When interstitial O near the interface of Al2O3 on cation-terminated In0.5Ga0.5As(001) (0.7 Å into the In0.5Ga0.5As from interface 2, the lower cation-terminated (001) face of In0.5Ga0.5As against Al2O3, bonded to 1 As + 1 In at charge +2, bonded to 1 Al + 1 Ga + 1 In at charge -2) is calculated with DFT-r2SCAN (remark: one site in one model; one charge is only metastable; includes a wider rearrangement of the stack; the defect moves or rebonds away from this site; a charge may be bound only by the small cell; its depth differs with its charge; the same calculation in HSE06 missed its lab check), the 0/-2 CTL relative to the In0.5Ga0.5As VBM is 0.20 eV.